Crystal & Case & Functional & Average Bader charge of 2 Ge atoms 1.7 Å from the defect center [e] & Average Bader charge of 6 Ge atoms 3.2 Å from the defect center [e] & Average Bader charge of 7 Ge atoms 4.2 Å from the defect center [e] \\
\hline
Ge & hydrogen interstitial (H$_{i}$), +1 charge state, lattice parameters fixed at experimental values & r2SCAN & 0.20 & 0.00 & 0.01 \\